DFT results

barium magnesium niobate (11-20)/magnesium stannide (110) junction
functional: r2SCAN+rVV10 with HSE06 band edges
valence offset (film less substrate): -3.80 eV
conduction offset (film less substrate): 0.42 eV

indium phosphide (100)/cubic copper(I) iodide (100) junction, coincidence cell 2
functional: HSE06 hybrid DFT
remark: not checked against measurements
valence offset (film less substrate): -0.90 eV
conduction offset (film less substrate): -2.06 eV

InGaAs2 (100) [zincblende (110)]/hexagonal boron nitride (0001) junction
functional: r2SCAN+rVV10 with HSE06 band edges
valence offset (film less substrate): 1.88 eV
conduction offset (film less substrate): -3.08 eV

beryllium telluride (110)/zinc tin arsenide (110) junction
functional: r2SCAN+rVV10 with HSE06 band edges
remark: not checked against measurements
valence offset (film less substrate): -0.52 eV
conduction offset (film less substrate): 1.22 eV